Simulation summary

Crystal; System; Functional; Remark; Result
a Ga vacancy near the interface of Al2O3 on GaN(0001); 0.8 Å into the GaN from interface 1, the Ga face, (0001), of GaN against Al2O3, at a site bonded to 3 N + 1 O; TASK; "one site in one model; a metastable level in HSE06; a broken-symmetry spin state; the same calculation in HSE06 missed its lab check"; transition level above valence band of GaN (0/-1) 0.55 eV
interstitial H near the interface of SiO2 with GaN of either polarity; 5.0 Å into GaN, measured from its Ga-face (0001) junction with SiO2 (interface 1), N coordination 1 at defect charge +1, Ga coordination 3 at defect charge -1; r2SCAN meta-GGA; "one site in one model; one charge is only metastable; the same calculation in HSE06 missed its lab check"; transition level above valence band of GaN (+1/0) 3.10 eV
N vacancy near the interface of Si3N4 on the polar faces of GaN; d = 1.4 Å from interface 1 into GaN, (0001) Ga-face of GaN abutting Si3N4, NN: 4 Ga; TASK; "one site in one model; one charge is only metastable; the same calculation in HSE06 missed its lab check"; "transition level above valence band of GaN (+3/+1) -0.08 eV; transition level above valence band of GaN (+2/+1) -0.20 eV"
interstitial H near the interface of pseudomorphic Al0.25Ga0.75N on GaN(0001); 2.7 Å into the GaN from interface 1, the Ga face, (0001), of GaN against Al0.25Ga0.75N, bonded to 1 N at charge +1, bonded to 3 Ga at charge -1; TASK; "one site in one model; a metastable level in HSE06; the same calculation in HSE06 missed its lab check"; transition level above valence band of GaN (0/-1) 1.47 eV